First-principles data

[DFT-r2SCAN] N at the Σ11 (113)[11̄0] symmetric tilt grain boundary of fcc Ag, most stable site, one solute atom per 0.70 nm²: shortest N-Ag distance from the solute = 2.29 Å, Bader charge of the N solute = -1.03 e, Voronoi volume of the N solute = 11.4 Å³